Calculated properties

r2SCAN+SOC predicts that the neutral Ga vacancy (VGa) (5-fold site) in tetragonal Ga₆RhSr [P4/mmm] (32-atom host supercell) has a density of states within about 0.4 eV of the Fermi level of 0.373 states/eV per atom. DFT-LDA predicts that Zn substituting for Al in Ti3Al [I4/mmm] (1 in 9) has a density of states within about 0.4 eV of the Fermi level of 1.103 states/eV per atom. TM gives a substitutional Sn impurity at the Ga site (SnGa) (site 2 of 3) in tetragonal Ga₈RuZr₂ [P4/mmm] (on 1 of 32 sublattice sites) a density of states within about 0.4 eV of the Fermi level of 0.385 states/eV per atom. rev-vdW-DF2 predicts that a neutral C interstitial defect (Cᵢ) in monoclinic AuPd₅ [C2/m] (36-atom host supercell) has a density of states within about 0.4 eV of the Fermi level of 1.379 states/eV per atom. DFT (PBEsol) predicts that Ta substituting for Hf (6-fold site) in Hf10VSnSb4 [C2] (1 in 20) has a density of states within about 0.4 eV of the Fermi level of 0.796 states/eV per atom. r2SCAN meta-GGA gives a substitutional Al impurity at the Hg site (AlHg) (7-fold site) in triclinic CsHg [P1̄] (on 1 of 16 sublattice sites) a density of states within about 0.4 eV of the Fermi level of 0.696 states/eV per atom. DFT-LDA predicts that neutral antisite Al on the Ti sublattice (AlTi) (next to 4 Al, 6 Nb and 4 Ti) in rhombohedral Al₂Nb₂Ti₃ [R3̄m] (28-atom host supercell) has a density of states within about 0.4 eV of the Fermi level of 1.018 states/eV per atom. HSE06 hybrid DFT gives Sn substituting for Zn (site 1 of 5) in CuZn15 [P-6m2] (1 in 45) a density of states within about 0.4 eV of the Fermi level of 0.172 states/eV per atom. DFT-LDA predicts that a neutral native Co interstitial (Coᵢ) in tetragonal CCoCuLa₂ [P4/mmm] (30-atom host supercell) has a density of states within about 0.4 eV of the Fermi level of 0.596 states/eV per atom. r2SCAN+rVV10 gives a neutral Pt vacancy in FePtCu [Imm2] (27-atom cell) a density of states within about 0.4 eV of the Fermi level of 0.495 states/eV per atom, a spin polarisation near the Fermi level of -43.11 %, a net spin moment of the cell of 31.38 μB and a largest spin moment on one atom of 3.303 μB. rVV10 predicts that a substitutional Ni impurity at the Pd site (NiPd) (site 3 of 3) in trigonal HfPd₃SeTe₇ [P3m1] (on 1 of 9 sublattice sites) has a density of states within about 0.4 eV of the Fermi level of 0.484 states/eV per atom. DFT-LDA gives a substitutional Ga impurity at the Ge site (GaGe) (next to 6 Ni and 3 Pd) in trigonal GeNiPd [P31m] (on 1 of 9 sublattice sites) a density of states within about 0.4 eV of the Fermi level of 0.371 states/eV per atom.